| Crystal | Space group | Case | Theory | vt (polycrystal) [km s⁻¹] | Debye characteristic temperature from elastic data [K] |
|---|---|---|---|---|---|
| Ru-Rh-Al compound Ru₂RhAl₃ | P-3m1, trigonal | - | DFT-PBEsol | 3.876 | 543.9 |
| Zn2SeTe | P-4m2 | -2.4% biaxial strain in the (001) plane | DFT-PBEsol | 2.120 | 243.3 |
| zirconium niobium carbide ZrNbC₂ | P4/mmm, tetragonal | - | DFT-PBEsol | 5.171 | 747.7 |
| NiOs3Al4 | Im-3m | - | PET-OMAD-S (machine-learned potential) | 3.067 | 432.1 |
| AsB₃N₂ | I-4m2, tetragonal | +1.6% isotropic strain within the (001) plane | DFT-PBEsol | 6.853 | 1107 |
| ordered Sc₀.₅Al₀.₅N | R-3m, rhombohedral | -0.8% isotropic strain within the (0001) plane | DFT-PBEsol | 6.302 | 976.6 |
| InAlN2 | R-3m | +2% biaxial strain in the (0001) plane | DFT-PBEsol | 4.242 | 634.2 |
| HI₃Li₄ | Pm-3m, cubic | - | vdW-DF-cx | 2.174 | 246.1 |
| ordered Cs₀.₂₅Rb₀.₇₅Br | Pm-3m, cubic | - | PET-OMAD-S (machine-learned potential) | 1.374 | 131.4 |
| GaAlN2 | R-3m | -0.8% uniaxial strain along [0001] | DFT-PBEsol | 5.591 | 891.4 |
| ordered Cs₀.₇₅Rb₀.₂₅F | Pm-3m, cubic | - | DFT-PBEsol | 1.592 | 180.1 |
| InGaP2 | P3m1 | +2.4% uniaxial strain along [0001] | DFT-PBEsol | 2.975 | 346.3 |
| ordered Ga₀.₅Al₀.₅P | P3m1, trigonal | -2% isotropic strain within the (0001) plane | DFT-PBEsol | 3.799 | 467.1 |
| gallium aluminum nitride Ga₂AlN₃ | P3m1, trigonal | - | DFT-PBEsol | 4.583 | 680.1 |
| tin silicide SnSi₅ | I-4m2, tetragonal | - | DFT-PBE | 4.005 | 466.1 |
| tin lead telluride Sn₃PbTe₄ | Pm-3m, cubic | - | DFT-PBE | 2.000 | 204.8 |